DFT results

[PBEsol+SOC] monoclinic SrWO4 [#15], W-site Al, 1 in 4: total spin moment per cell = 2.999 μB, highest spin moment of any atom = 0.557 μB, magnitude of the largest atomic orbital magnetic moment = 0.004 μB
[DFT (PBEsol)] (100)-oriented tetragonal MgSeO4 surface [#82], 13.5 Å film: ionisation energy = 8.5 eV
[r2SCAN+D3(BJ)] rhombohedral Hf4TeS3H4Br4 [#160]: electron effective mass = 0.73 m_e
[hybrid DFT (HSE06)] triclinic TaNb5AsP5 [#1], neutral vacancy on the P sublattice (site 2 of 5), 48-atom cell: calculated gap between the highest occupied and lowest unoccupied levels = 0.000 eV